Computed values

compound  theory  remark  result
Al(CH₃)₂Br on Al-terminated ZrAl₃(110) with the ZrAl₃-type (D0₂₃) structure  rev-vdW-DF2  some starts fell apart, so it may be short-lived  change in zero-point energy upon adsorption 0 eV; net charge of the adsorbed species by Bader analysis -1.05 e; ΔΦ_ads at an area of 1.47 nm² per adsorbate 0.08 eV; upper end of the adsorbate's harmonic vibrational spectrum 3008 cm⁻¹
CH₃CH₂CCH* on Co/Si-terminated CoSi₂(110)  rev-vdW-DF2  -  change in zero-point energy upon adsorption 0.07 eV; net charge of the adsorbed species by Bader analysis -1.45 e; ΔΦ_ads at an area of 1.21 nm² per adsorbate -0.37 eV; upper end of the adsorbate's harmonic vibrational spectrum 3012 cm⁻¹
CH₃CH(CH₃)CH₃ on η2-CuAl(001) with mixed Al/Cu termination (cell axes ordered b < c < a)  rev-vdW-DF2  -  change in zero-point energy upon adsorption -0.01 eV; net charge of the adsorbed species by Bader analysis -0.08 e; ΔΦ_ads at an area of 1.23 nm² per adsorbate -0.21 eV; upper end of the adsorbate's harmonic vibrational spectrum 2994 cm⁻¹
CH₃N(CH₃)CH₂C(CH₃)O adsorbate on NiAl(100), Al-terminated  rev-vdW-DF2  -  change in zero-point energy upon adsorption 0.06 eV; net charge of the adsorbed species by Bader analysis -1.67 e; ΔΦ_ads at an area of 1.0 nm² per adsorbate -0.75 eV; upper end of the adsorbate's harmonic vibrational spectrum 3017 cm⁻¹